Simulation summary

crystal; symmetry; case; method; remark; result
amorphous InGaZnO4 of low density (5.24 g/cm³); -; Zn atom (bonded to 4 O at 1.96 to 2.12 Å), defect-free, quenched sample 6; HSE06 on r2SCAN geometries; "such values missed their lab check; a learned potential made the glass"; ⁶⁷Zn C_Q 10.9 MHz
fourth intermediate in the aqueous cleavage of the Si-N bond of Si(NH2)F2-NHSiH3 (a cluster model of silicon nitride) by water; -; "3 further explicit waters, in pure water, associative path; at this point: adduct"; ωB97M-V/SMD//B3LYP-D4; -; "Si-N WBO (bond to leaving group) 0.66; net atomic charge of the silicon centre from intrinsic atomic orbitals 1.86 e; IAO charge on the leaving N -1.20 e"
Al12Re; Im-3, cubic; r2SCAN lattice parameters and atomic positions; LAK; -; ρ₀ × λ, isotropic constant electron mean free path 23.8 ×10⁻¹⁶ Ω m²
reaction Ta((CH3)3CN)(N(CH3)2)3* → Ta((CH3)3CN)(CH3NCH2)(N(CH3)2)2* + H* on N-terminated ε-TaN(10-11); -; -; optB88-vdW//rev-vdW-DF2; this method puts whole depositions too far uphill; reaction energy with each species adsorbed separately -0.90 eV
clean (100)-oriented TiN surface; -; "reaction [C2H5O]* + Ru(tmm)(CO)3 → [C2H5O]Ru(tmm)(CO)2* + CO (Ru(tmm)(CO)3 = tricarbonyl(trimethylenemethane)ruthenium) at a full inhibitor layer of ethanol (bound by EtOH → C2H5O* + ½ H2; 6.7 per nm²), less one molecule per cell,, 1.78 nm² supercell, gas pressure 10 Pa"; transition-state theory on optB88-vdW//r2SCAN+rVV10; "not checked against measurements; from a constrained structure, not a true saddle; the final products' energy is unknown; with estimated vibrations"; "base-10 logarithm of the per-site net rate in s⁻¹ at 150 °C, assuming no competing reactions -39.9; base-10 logarithm of the per-site net rate in s⁻¹ at 250 °C, assuming no competing reactions -32.7; base-10 logarithm of the per-site net rate in s⁻¹ at 350 °C, assuming no competing reactions -27.8"
bare (110) face of molybdenum; -; "reaction HfCl4 → HfCl4* (between the inhibitors) at a full inhibitor layer of trimethoxy(propyl)silane (bound by Si(nPr)(OMe)3 → SiC5H13O2* + CH2O* + ½ H2; 2.0 per nm²), 1.54 nm² surface unit cell"; optB88-vdW//r2SCAN+rVV10; "not checked against measurements; the inhibitors move aside, over an unknown barrier"; reaction energy with the products still adsorbed, referenced to the separated reactants -1.78 eV
the gas-phase reaction HfCl4 + SiH(NH2)3 → HfHCl3 + SiCl(NH2)3; -; "second reactant: a molecular model of a hydride on nitride; surface modeled: silicon nitride"; transition-state theory with Eckart tunneling on PW6B95-D3(BJ)//ωB97X-D3(BJ); "not checked against measurements; in ωB97M-V at 300 °C it's limited by the products' separation, so only an upper bound; the pair has a much lower bound form, so the molecule may stay on the site instead; another of the model's groups binds in the highest saddle, which may lie too low; a lower saddle may exist; overstated, as the saddle lies below the reactants; the pair may be trapped as a complex"; "log10 of the high-pressure-limit rate constant (cm³ molecule⁻¹ s⁻¹) at 100 °C -20.7; log10 of the high-pressure-limit rate constant (cm³ molecule⁻¹ s⁻¹) at 200 °C -18.1; log10 of the high-pressure-limit rate constant (cm³ molecule⁻¹ s⁻¹) at 300 °C -16.5; log10 of the high-pressure-limit rate constant (cm³ molecule⁻¹ s⁻¹) at 400 °C -15.6"
breakdown of CCHCC already adsorbed on rhodium (211) into CCHC* and adsorbed C; -; -; optB88-vdW//rev-vdW-DF2; the same calculation in rev-vdW-DF2 missed its lab check; energy barrier for the surface reaction from the adsorbed initial state 0.94 eV
the 180° domain wall on (11-20) in wurtzite AgI; -; the armchair inversion boundary; r2SCAN+rVV10; this method missed its lab check; dilation across the domain wall -25 pm
adsorbate-free Ir (111) facet; -; "C atom (bonded to 3 H and C; one of 2 alike) of intact adsorbed acetone, 0.98 nm⁻² coverage"; r2SCAN+rVV10; -; "shortest C–H bond length 1.09 Å; longest C–H bond length 1.10 Å; r(C-C) 1.48 Å; Δz above the uppermost heavy atom of the adsorbate-free surface 3.2 Å"
SiH2Cl2 on F-terminated monoclinic ZrO2(-111), 18.0 F per nm²; -; molecularly adsorbed at 0.75 per nm²; rev-vdW-DF2//r2SCAN+rVV10; "not checked against measurements; the surface is metastable, as it has a lower form"; binding energy to the surface (negative if bound) -0.36 eV
C2H5 on Si-terminated tetragonal MoSi2(112); -; -; rev-vdW-DF2; -; "net Bader charge of the adsorbate -0.61 e; work function shift on adsorption at 1 adsorbate per 1.24 nm² -0.18 eV; highest harmonic wavenumber of the adsorbate 2996 cm-1"
amorphous 5:1:3 indium-gallium-zinc oxide; -; "O atom (neighbours In at 2.13 Å (which has 5 O), In at 2.14 Å (5 O), In at 2.21 Å (6 O), In at 2.24 Å (6 O); 3.0 Å from the defect) at interstitial H (charge -1; as H on metal; nearest metals In at 2.0 Å, In at 2.0 Å, Zn at 2.4 Å, Zn at 2.8 Å and In at 3.6 Å)"; r²SCAN; "such values missed their lab check; a learned potential made the glass; usually not the lowest form at this charge"; "C_Q (e²qQ/h) of ¹⁷O 1.98 MHz; quadrupole asymmetry parameter η 0.28"
an SnS-type monolayer of GeS; -; at +4% strain along the zigzag axis with the other axis held, uniform polarization reversal at fixed lattice; r²SCAN; not checked against measurements; polarization switching barrier 612.27 meV per 4-atom cell
Cu2O(100) slab with 5.6 bridge-bonded OH per nm² (native Cu oxide model); -; full inhibitor layer of 3-hexyne (bound by hexyne + H* → C6H11*), 1.43 nm² supercell, coverage of 2.8 molecules/nm²; r2SCAN+rVV10; "this method missed its lab check on layers' densities and losses; this layer may not form"; "average reaction energy per molecule -1.78 eV; ΔE_rxn for re-adsorbing the most weakly bound molecule -1.79 eV"
wurtzite-structure GaN with 4.17% of its cation sites occupied by Sb; -; zero pressure, one Ga46Sb2N48 SQS, single-domain state; r²SCAN; "the same calculation in r2SCAN+rVV10 missed its lab check; functionals disagree widely"; "piezoelectric modulus d33 1.1 pm/V; clamped-film piezoelectric coefficient d33,f along c 0.58 pm/V"
Cu; Fm-3m, cubic; Cu-site Be at the energy barrier top for 1/6[11-2] shear on (111); RPBE on r2SCAN geometries; not checked against measurements; segregation energy at the site closest to the fault plane (negative = bound) -0.013 eV
the gas-phase dissociation Rh(OMe)3⁺ → Rh(OMe)2⁺ (rearranged) + OCH3; -; -; ωB97M-V//ωB97X-D3(BJ); not checked against measurements; dissociation energy at 0 K 0.83 eV
the C11b MoSi2(110) / Si-terminated fluorite NiSi2(111) junction; -; listed from the bottom up, matched at 3:4 surface cells, strained by up to 1.5%, close-packed rows parallel; r2SCAN + Landauer transport; "this method missed its lab check on sharp joins of pure metals; an idealized interface; sensitive to the cell, as the crystal has few channels; a lower structure may exist"; "ASR (area-specific resistance) 9.96 fΩ m²; average reflection probability for electrons incident from the lower MoSi2 42.1 %; mean R for electrons entering the interface from the upper NiSi2 88.0 %; area-normalised Landauer conductance, G/A 0.06529 ×10¹⁵ S/m²"
gas-phase dissociative electron attachment e⁻ + MgMeCl → MgCl⁻ + CH3; -; -; PBE0-D3(BJ)//ωB97X-D3(BJ); not checked against measurements; 0 K thermochemical threshold energy 1.07 eV
glassy Al2SiO5; -; one H2 molecule, at one supercell's bottleneck, ringed by 3 Al, 3 Si and 6 O atoms and centred 1.82 Å from the nearest atom of the empty host, with a closest H–O contact of 2.24 Å; transition-state theory on r2SCAN+rVV10; "not checked against measurements; a learned potential made the glass; bonds of the glass change; uncertain by an order of magnitude or more; a real film may be far more permeable"; "base-10 logarithm of the gas permeability of that cell in mol/(m·s·Pa) at 25 °C in the dilute limit -33.9; base-10 logarithm of the gas permeability of that cell in mol/(m·s·Pa) at 200 °C in the dilute limit -26.3; base-10 logarithm of the gas permeability of that cell in mol/(m·s·Pa) at 400 °C in the dilute limit -22.5; base-10 logarithm of the gas permeability of that cell in mol/(m·s·Pa) at 900 °C in the dilute limit -18.5"
short-circuited MIM structure (insulator: wurtzite AlN(0001), electrodes: MoSi2(110)); -; 8 cation planes thick, tetragonal MoSi2 strained to fit the film, abrupt single-domain model, polarized from bottom to top, with one N moved from the film's outermost layer into the electrode at the top interface, one per 75 Å², neutral cell; r2SCAN+rVV10; "not checked against measurements; an electrode reconstructed"; "Bader electron transfer from the defect to the bottom electrode atoms 0.09; defect-to-top-electrode electron transfer (Bader, electrode atoms only) -1.3; Bader charge of the moved N -1.94 e; depth of the moved N past the electrode's first metal plane 0.75 Å"
gas-phase reaction La(tBu)3 → LaH(tBu)2 + Me2C=CH2; -; -; CCSD(T)//PBE0-D3(BJ); not checked against measurements; ΔH(298 K) of reaction 97.2 kJ mol⁻¹
H-passivated Si(100)-2×1 with each dimer atom bonded to one H; -; full inhibitor layer of ethanol (bound by EtOH → C2H5O* + H*, opening a bond of the surface), 1.18 nm² supercell, coverage of 3.4 molecules/nm²; ωB97M-V//r2SCAN+rVV10; "r2SCAN+rVV10 missed its lab check on layers' densities and losses; this layer may not form"; "average reaction energy per molecule -0.92 eV; ΔE_rxn for re-adsorbing the most weakly bound molecule -0.74 eV"
aqueous Ga(OH)2(H2O)-PH2 + HF reaction (Ga–P cleavage, GaP cluster model); -; with 6 more explicit water molecules and 1 mol dm⁻³ etchant, entering group attaches to the metal first, not the most favourable route found; ωB97M-V/SMD//B3LYP-D4; "this method missed its lab check; the metal has fewer neighbors than in many solids, so may react far more easily than its film; the metal may hold too few waters; ωB97M-V's barriers on metals are below measured ones"; overall free-energy barrier ΔG‡ (25 °C, largest climb from the reactants or any earlier minimum) 75.8 kJ mol⁻¹
gas-phase oxidative addition of CH3CH2I to PtCl2(CO)2 to form Pt(C2H5)Cl2I(CO)2; -; -; ωB97X-D3(BJ); -; "Pt partial charge in the first reactant (Hirshfeld scheme) 0.33 e; r(C-I) for the reacting bond of reactant 2 2.13 Å; Mayer bond index for the C-I bond that reacts in the second reactant 1.03; Hirshfeld charge q(C) at the reaction centre of the second reactant -0.08 e"
one Rh atom on a free-standing 1H-MoS2 sheet missing one complete MoS_6 trigonal prism; -; -; RPBE on r2SCAN+rVV10 geometries; "the same calculation in r2SCAN+rVV10 missed its lab check; includes a lasting relaxation of the sheet; the empty opening is metastable"; "E_bind at the most favourable binding site, free-atom reference, positive when bound 6.57 eV; energy relative to an adatom on the pristine sheet at its deepest site -4.21 eV"
gaseous MnH2; -; name: manganese dihydride; ωB97X-D3(BJ); -; ZPVE 0.244 eV
gaseous ZrEtCl3; -; name: trichloro(ethyl)zirconium; B2GP-PLYP-D3(BJ)//ωB97X-D3(BJ); not checked against measurements; "vertical ionization energy 9.75 eV; adiabatic IP 8.92 eV; vertical electron affinity 0.52 eV; adiabatic electron affinity 1.10 eV; vertical detachment energy (VDE) of the anion 1.70 eV"
clean Si(001)-2×1, with one P atom just under the site; -; reaction PH3(g) → PH2* + H* (dissociative adsorption) at the two atoms of one dimer (bare Si and bare Si), 2.36 nm² cell; rev-vdW-DF2//r2SCAN+rVV10; "not checked against measurements; the adsorbed state is at another site"; E_ads of the unreacted molecule (negative = bound) -1.12 eV
glassy Hf2Si2O5N2; -; reaction Hf-O + HF → Hf-F + H-O of one molecule with one Hf-O bond, at one 1.89 Å bond picked as typical, with the attacked Hf bonded to 3 O and 2 N, and the leaving O to 1 Si and 1 Hf at an angle of 157° to the bond; PBE0-D3(BJ) on r2SCAN+rVV10 geometries; "a learned potential made the glass; the attacked bond doesn't fully break"; "calculated Γ-point band gap of the cell at the transition state 5.02 eV; calculated zone-centre energy gap of the cell at the product geometry 4.97 eV"
CoCp(CO)2 adsorbed on bare monoclinic HfO2(-111); -; molecularly adsorbed at 0.76 per nm²; r2SCAN+rVV10; -; "shortest Co(adsorbate)-Hf(surface) bond length 3.35 Å; shortest O(adsorbate)-Hf(surface) bond length 2.13 Å; shortest C(adsorbate)-O(surface) bond length 1.34 Å; largest adsorption-induced change in C-O bond length 0.141 Å; largest adsorption-induced change in Co-C bond length 0.133 Å; largest change in C–C bond distance upon adsorption -0.028 Å"